Computed values

Ba2SrTlO [P4/mmm, tetragonal] / MACE-MPA-0 (machine-learned potential) / single-crystal elastic constant C44: 29.57 GPa / Poisson's ratio from the Hill-averaged bulk and shear moduli: 0.255 / aggregate compressional wave velocity VP: 3.224 km s⁻¹ / transverse sound velocity vt of the polycrystalline aggregate: 1.848 km s⁻¹ / Debye temperature derived from elastic moduli: 191.6 K
CaPb2Te3 [Immm, orthorhombic], -1% [010] uniaxial strain / TASK (remark: doubtful) / electron band mass: 0.18 m0
CZTS [Pmn2_1, orthorhombic], under biaxial strain of +1.2% in the (010) plane / DFT (PBEsol) / strain-induced change in total energy: 2.156 meV per atom / mean in-plane stress σ∥ (positive = tensile): 1.582 GPa
FeCo2Ni9 [P4/mmm, tetragonal], pressurized to 2 GPa / optPBE-vdW / density of states within about 0.4 eV of the Fermi energy: 1.292 states/eV per atom / spin polarisation in the vicinity of the Fermi level: -70.93 % / highest spin moment of any atom: 2.797 μB